Computed values

- pristine Rh(111), surface Rh atom (bonded to 9 Rh, and to C of the adsorbate; 0.1 Å above the adsorbate-free surface's top heavy atom; one of 2 alike) beside the adsorbed product of the step Ni(CO)4 → Ni(CO)3* + CO*, coverage 1.01 per nm²: PBEsol ΔSCF on r2SCAN+rVV10 geometries (remark: its lab check passed, but had no case like this; the product may have lower forms) Rh 3d5/2 core-level binding energy (CLBE, Fermi-level reference, aligned to one measured peak) 306.90 eV, Rh 3d5/2 relative binding energy (substrate line set to zero) -0.32 eV